DFT results

| Crystal | Symmetry | System | Method | Result |
|---|---|---|---|---|
| WMoRu5Cu | Amm2 | on the lattice of WMoRu5Ag | HISS+SOC | DOS within ~0.2 eV of E_F 0.490 states/eV per atom |
| GeGa₂O₄ | Ama2 | (010)-plane biaxial strain: +2% | r²SCAN | lattice parameter a 8.450 Å; lattice parameter b 9.625 Å; unit cell dimension c 5.179 Å; volumetric mass density 4.353 g/cc; avg. NN distance r_NN 1.842 Å; shortest Ga nearest-neighbour distance 1.781 Å |